First-principles data

r2SCAN with hybrid band edges gives an amorphous Si0.6Ta0.4O1.89N0.21/GaN stack (remark: a learned potential made the glass; this method failed a lab check: barrier for electrons) an electron barrier of 2.047 eV. r2SCAN+rVV10 predicts that cubic ZrIr3 (111) with a trigonal PtSe2 (0001) overlayer has a work of separation of 1.85 J/m², a shortest distance across of 2.43 Å and a contact potential of 0.14 eV. r2SCAN+rVV10 predicts that a film of Ir (001) on BaO-terminated BaZrO3 (001) (cubic perovskite structure) has a spacing of 2.34 Å. r2SCAN meta-GGA predicts that Sc3Si5(11-20)/Si(001) contact with Sb dopant atoms on interfacial Si sites (impurity sheet density 1.12×10¹⁴ cm⁻²) (remark: an idealized interface; this method failed its lab check) has a segregation energy (from the interior of Si) of -1.38 eV, a segregation energy (from the interior of Sc3Si5) of -0.48 eV and a partition energy (inside Sc3Si5 less inside Si) of -0.90 eV. r2SCAN+rVV10 gives a film of Mg (0001) on Y2SiO5 (001) (X2 oxyorthosilicate structure) (remark: this method failed its lab check) a work of separation of 1.09 J/m², a work of adhesion (at most twice the metal's surface energy) of 1.09 J/m² and a contact angle of 50 degrees. r2SCAN+rVV10 predicts that orthorhombic La3TaO7 (100) with an orthorhombic perovskite NaMgF3 (101) overlayer has a work of separation of 0.96 J/m², a shortest distance across of 2.14 Å and an interface dipole of 1.76 eV. r2SCAN+rVV10 with HSE06 band edges gives high-temperature BaGeO3 (001) grown on B3 BeTe (100) a valence offset (film less substrate) of -4.00 eV and a conduction offset (film less substrate) of -0.88 eV. r2SCAN+rVV10 predicts that cubic SrTiO3 (100) with an orthorhombic CoAsS (010) overlayer has a work of separation of 0.81 J/m², a shortest distance across of 2.63 Å and an interface dipole of -0.49 eV. r2SCAN meta-GGA predicts that the β-Ga2O3 (010)/YGa2 interface has an interface energy of -0.25 J/m². HSE06 hybrid DFT predicts that Sb_Si at the graded SiO2/Si(111) interface (impurity sheet density 1.95×10¹⁴ cm⁻²) (remark: a nearly equal site gives another shift; an idealized interface; this method failed its lab check) has a segregation energy (from the interior of Si) of 0.11 eV. r2SCAN meta-GGA gives Nb3Ga on GaAs(110) an interface energy of 0.46 J/m². r2SCAN+rVV10 with HSE06 band edges predicts that tetragonal BaAl2Te4 (100) with a hexagonal Hf (10-10) overlayer (remark: this method failed a lab check: a barrier's change between two metals on one substrate) has an electron barrier of 0.30 eV and a hole barrier of 1.71 eV. HSE06 + SOC predicts that the In0.125Ga0.875As0.625P0.375/AlxGa1−xAs (x = 0.5625) heterojunction grown on GaAs(110) has an electron barrier from the first layer into the second of 0.270 eV, a hole barrier from the first layer into the second of 0.193 eV, a calculated first layer's gap of 1.481 eV and a calculated second layer's gap of 1.943 eV. r2SCAN+rVV10 with HSE06 band edges gives 1L-MoTeSe/1L-CdPSe3 an electron barrier from the lower sheet into the upper of -0.284 eV. r2SCAN+rVV10 predicts that phosphorene with a cubic CaF2 (111) overlayer (remark: an idealized interface; this method failed its lab check) has an inverse interface capacitance with frozen ions of 7.2 m²/F and an added equivalent oxide thickness with frozen ions of 2.5 Å. r2SCAN+rVV10 predicts that a film of CoAl (110) on TaN-terminated Ta2N (−12−11) (ε-Fe2N structure) has a work of separation of 3.99 J/m², a work of adhesion (at most twice the metal's surface energy) of 3.99 J/m², a contact angle of 61 degrees and a spacing of 2.15 Å.